Simulation summary

r2SCAN run on Li4Al3Ge3O12Cl sodalite finished: electronic permittivity = 2.51, ionic permittivity = 2.88, refractive index = 1.58, birefringence = 0.000, reflectance below the gap = 0.051, electronic polarisability = 25.3 Å³ per formula unit
r²SCAN+U run on CrV2MoO6 (R3), at 300 K finished: frequency below which heat is carried (50%) = 88 cm-1, frequency below which heat is carried (90%) = 212 cm-1
r²SCAN + spin-orbit coupling run on Y3AlO6 (Cmc21), holes finished: highest power factor over relaxation time (300 K) = 12 ×10¹⁰ W/(m K² s), highest power factor over relaxation time (600 K) = 20 ×10¹⁰ W/(m K² s), highest power factor over relaxation time (900 K) = 25 ×10¹⁰ W/(m K² s)
HSE06 run on La4Al6O15 (C2/c) finished: electronic permittivity = 3.25, refractive index = 1.80, birefringence = 0.017, reflectance below the gap = 0.082, electronic polarisability = 34.6 Å³ per formula unit
r2SCAN run on CaGe2O5 (Pbam) finished: mean phonon frequency (Ca) = 244 cm-1, mean phonon frequency (Ge) = 288 cm-1, mean phonon frequency (O) = 492 cm-1
r2SCAN run on Ba3Ge6O9N4 (P3) finished: largest shear thickness coupling k2 = 1.5 %, largest clamped film e31f = 0.34 C/m², largest harvesting figure = 1.2 GPa
r²SCAN and r²SCAN+rVV10 run on Mg3HgTe4 (P-43m) (remark: signs depend on the cell's orientation) finished: electrons' part of the Pockels coefficient (r41) = -3.66 pm/V
r²SCAN + spin-orbit coupling run on Ba2CuO2Cl (R-3m), hole carriers (remark: The holes are so heavy that they may hop rather than move in bands, which the calculation assumes) finished: Seebeck coefficient at 900 K (doping 1e+18 per cm³) = 877 μV/K, Seebeck coefficient at 900 K (doping 1e+19 per cm³) = 679 μV/K, Seebeck coefficient at 900 K (doping 1e+20 per cm³) = 480 μV/K, Seebeck coefficient at 900 K (doping 1e+21 per cm³) = 280 μV/K
r2SCAN run on KNaTeO3·3H2O (P31c) finished: refractive indices for light polarised (across c) = 1.631, refractive indices for light polarised (along c) = 1.590
HSE06 + spin-orbit coupling run on Ca2NH (Fd-3m), hole carriers finished: Seebeck coefficient at 600 K (doping 1e+18 per cm³) = 835 μV/K, Seebeck coefficient at 600 K (doping 1e+19 per cm³) = 636 μV/K, Seebeck coefficient at 600 K (doping 1e+20 per cm³) = 438 μV/K, Seebeck coefficient at 600 K (doping 1e+21 per cm³) = 243 μV/K
r2SCAN run on Sr3TeO6 (P21/c) finished: rms displacement along one axis at 298 K (Sr) = 0.087 Å, rms displacement along one axis at 298 K (Te) = 0.058 Å, rms displacement along one axis at 298 K (O) = 0.101 Å
r2SCAN run on Ba3YIrO6 (R-3c) finished: rms displacement at 298 K (Ba, c) = 0.080 Å, rms displacement at 298 K (Ba, perpendicular to c) = 0.078 Å, rms displacement at 298 K (Y, c) = 0.063 Å, rms displacement at 298 K (Y, perpendicular to c) = 0.067 Å, rms displacement at 298 K (Ir, c) = 0.055 Å, rms displacement at 298 K (Ir, perpendicular to c) = 0.061 Å
r2SCAN run on Ge3Sb4O12 (I-43d) finished: rms displacement along one axis at 298 K (Ge) = 0.079 Å, rms displacement along one axis at 298 K (Sb) = 0.084 Å, rms displacement along one axis at 298 K (O) = 0.111 Å
r2SCAN run on Ge(SeO3)2 (Pa-3) finished: rms displacement along one axis at 298 K (Ge) = 0.071 Å, rms displacement along one axis at 298 K (Se) = 0.079 Å, rms displacement along one axis at 298 K (O) = 0.102 Å
r²SCAN+rVV10 and r²SCAN run on AgCu2TaSe4 (P-42m) finished: mean longitudinal polar phonon = 25 meV
r²SCAN+rVV10 run on NdBr3 (Cmcm), absolute temperature 300 K finished: lattice thermal conductivity = 2.1 W/(m K), isotopically pure lattice thermal conductivity = 2.1 W/(m K), lattice thermal conductivity in 100 nm grains = 1.6 W/(m K), lattice thermal diffusivity = 1.5 mm²/s, isochoric heat capacity = 1.35 MJ/(m³ K), heat capacity weighted anharmonic linewidth percent of frequency = 2.3
r2SCAN run on Li3AlH6 (R-3), at 300 K finished: lattice thermal conductivity within one 100 nm grain (a) = 5.4 W/(m K), lattice thermal conductivity within one 100 nm grain (b) = 5.4 W/(m K), lattice thermal conductivity within one 100 nm grain (c) = 4.8 W/(m K)
r²SCAN + spin-orbit coupling run on Zn3Te2Se (Cc), mobile electrons finished: Seebeck coefficient at 900 K (doping 1e+18 per cm³) = -376 μV/K, Seebeck coefficient at 900 K (doping 1e+19 per cm³) = -193 μV/K, Seebeck coefficient at 900 K (doping 1e+20 per cm³) = -107 μV/K
r2SCAN run on MgB4 (Pnma) finished: compliances at 0 K (S11) = 7.48 1/TPa, compliances at 0 K (S22) = 2.02 1/TPa, compliances at 0 K (S33) = 6.04 1/TPa, compliances at 0 K (S12) = 0.13 1/TPa, compliances at 0 K (S13) = -4.37 1/TPa, compliances at 0 K (S23) = -0.33 1/TPa
r²SCAN+rVV10 run on monoclinic InSe (C2/m), absolute temperature 600 K finished: cubic forces at classical thermal displacements percent of harmonic = 26, four phonon percent of heat carrying phonons scattering = 18, tunnelling percent of conductivity = 4
HSE06 + spin-orbit coupling run on CaAl2Ge2 (P-3m1) finished: undoped Seebeck coefficient (300 K) = -65 μV/K, undoped Seebeck coefficient (600 K) = -74 μV/K, undoped Seebeck coefficient (900 K) = -75 μV/K
HSE06 run on KCuHfS3 (Cmcm) finished: electronic permittivity = 5.89, refractive index = 2.43, birefringence = 0.628, reflectance below the gap = 0.173, electronic polarisability = 18.9 Å³ per formula unit
r²SCAN+U run on Co2(SeO3)F2 (Pnma), absolute temperature 600 K finished: frequency below which heat is carried in 100 nm grains (50%) = 66 cm-1, frequency below which heat is carried in 100 nm grains (90%) = 241 cm-1
HSE06 + spin-orbit coupling run on CuScTe2 (C2/m), mobile electrons finished: Seebeck coefficient at 900 K (doping 1e+18 per cm³) = 67 μV/K, Seebeck coefficient at 900 K (doping 1e+19 per cm³) = -250 μV/K, Seebeck coefficient at 900 K (doping 1e+20 per cm³) = -325 μV/K, Seebeck coefficient at 900 K (doping 1e+21 per cm³) = -151 μV/K